DFT results

Formula; Space group; Theory; σ_abs/V for a small spherical nanoparticle in water at λ = 400–700 nm [μm²/μm³]; σ_abs/V for a small spherical nanoparticle in water at λ = 700–1350 nm [μm²/μm³]
Sc2Au2Zn15; R-3m; r2SCAN; 12; 4.9
LaMgCu; Pmma; r2SCAN; 24; 5.1
HfTi2Nb; P4/mmm; r2SCAN; 15; 4.6
Hf3ZrAu2; P4mm; r2SCAN; 13; 4.9